Crystal; Symmetry; System; Functional; Remark; Result
chalcopyrite CdGeAs2; I-42d; Se substituting for Ge, 25% Se; DFT-HSE06; -; calculated gap between filled and empty levels 0.000 eV
hexagonal Sn2Pd6Sc; #189; -; DFT-PBEsol; -; volume 16 Å³ per atom
tetragonal molybdenum phosphide (MoP); #109; (1 1 0) face, t_film = 4.5 Å; DFT-PBEsol; -; work function 5.0 eV
Zr2CoNi2PdGe3; Amm2; -; HSE12s; -; calculated band gap 0.0 eV
MnAgAl2; P4/mmm; Cu substituting for Mn, 1 in 8; DFT-r2SCAN; -; "lattice constant a 2.827 Å; lattice constant c 7.458 Å; mean distance from the doped site to its 12 nearest neighbours 2.687 Å; change in volume per atom -0.350 %"
(1 1 0)-oriented tetragonal CuZr4Sc surface; #123; t_film = 6.7 Å; DFT-HSE06; -; density of states within about 0.2 eV of the Fermi level 1.081 states/eV per atom
orthorhombic GaMnMg2N4; #31; -; MS1; -; calculated band gap 0.9 eV
TiWN2; P3m1; neutral N vacancy (next to 4 Ti), 32-atom cell, from the pure elements; DFT-PBEsol; -; defect formation energy 3.4 eV
WTaS3Se; -; freestanding sheet; DFT-PBEsol; -; density of states within about 0.4 eV of the Fermi level 0.425 states/eV per atom
trigonal Nb2Cr2C3Si; #156; tin-for-silicon substitution (12-fold site), 16.7% Sn-doped; r2SCAN+rVV10; -; "density of states within about 0.4 eV of the Fermi level 0.439 states/eV per atom; spin polarisation near the Fermi level 25.63 %; net spin moment of the cell 25.53 μB; largest spin moment on one atom 2.168 μB"
monoclinic Cd4Mg2Se3Te3; #8; neutral selenium monovacancy (site 2 of 3), 36 atoms per supercell, pure elements as reference; r2SCAN+SOC; doubtful: it includes the strain energy of another functional's geometry; defect formation energy 3.6 eV
tetragonal cobalt(II) telluride (CoTe); #129; freestanding sheet, layer count 2; DFT-HSE06; -; work function 4.4 eV
orthorhombic Al4RuOs; #26; -; PET-OMat-S (machine-learned potential); -; volume 14 Å³ per atom
tetragonal CuMn4Ti5; #123; -; PBEsol+DMFT; -; "largest lasting moment of a d shell in the paramagnet 0.503 μB; largest instantaneous moment of a d shell 1.977 μB; mass enhancement of the quasiparticles 1.328"
trigonal Zn3HgS4; #156; -; PET-OMAD-S (machine-learned potential); -; volume 21 Å³ per atom
rhombohedral BiSc6O12; #148; neutral scandium monovacancy, 38 atoms per supercell, pure elements as reference; MACE-MPA-0 (machine-learned potential); -; defect formation energy 12.1 eV
K4Cu2SbBi; Amm2; Sn substituting for Sb, 1 in 4; DD-RSH-CAM; -; largest spin moment on one atom 0.167 μB
tetragonal InNi5Se; #123; bromine-for-selenium substitution, substituted fraction x = 1/4; DFT-r2SCAN; -; substitution energy 2.2 eV
FeSeO4; Pmn21; -; EV93; not the ground state; largest spin moment on one atom 3.647 μB
(0 0 1)-oriented monoclinic TaTiO4 surface; #13; t_film = 10.0 Å; PBEsol+U; -; electron affinity 3.7 eV
(11-20)-oriented hexagonal AuLaSi surface; #187; t_film = 8.6 Å; MS1; -; work function 3.5 eV
monoclinic Sn2In2O7; #12; -; DFT-r2SCAN; -; volume 15 Å³ per atom
(0 1 0)-oriented monoclinic RbBr2Cl surface; #8; t_film = 12.8 Å; DFT-r2SCAN; doubtful: it includes the strain energy of another functional's geometry; surface energy 0.1 J/m²
cubic IrFeTa6; #200; -; DFT-PBEsol; -; "highest zone-centre vibration of the computed cell 276.4 cm⁻¹; Poisson's ratio (Hill average) 0.293; longitudinal speed of sound in a polycrystal 4.890 km/s; transverse speed of sound in a polycrystal 2.646 km/s; elastic Debye temperature 346.7 K"
CaHgO2; C2/m; -; DFT-HSE06; -; volume 17 Å³ per atom
VMn2Co; Fm-3m; -; DFT-r2SCAN; doubtful; calculated band gap 0.0 eV
monoclinic NiFeSe4; #12; freestanding sheet, 1 layer thick; DFT-r2SCAN; -; work function 5.3 eV
orthorhombic WCaSr2N4; #31; neutral nitrogen monovacancy (site 1 of 3), supercell of 32 atoms; DFT-r2SCAN; doubtful: the result may have an error that comes from the set-up or the analysis; largest spin moment on one atom 0.036 μB
hexagonal InPt5; #189; cobalt-for-platinum substitution (next to 3 In and 9 Pt), 3.33% Co-doped; HISS; -; "density of states within about 0.4 eV of the Fermi level 0.465 states/eV per atom; spin polarisation near the Fermi level -27.16 %; net spin moment of the cell 9.234 μB; largest spin moment on one atom 2.591 μB"
orthorhombic Cd7MgTe8; #42; arsenic-for-tellurium substitution (site 1 of 4), substituted fraction x = 1/24; DFT-r2SCAN; -; substitution energy 1.7 eV
tetragonal CuPdPtCo; #99; iron-for-copper substitution, substituted fraction x = 1/8; DFT-r2SCAN; -; "lattice constant a 2.724 Å; lattice constant c 7.193 Å; mean distance from the doped site to its 12 nearest neighbours 2.670 Å; change in volume per atom 0.390 %"
orthorhombic CuZrSi; #62; -; MACE-MPA-0 (machine-learned potential); -; energy of formation -0.7 eV per atom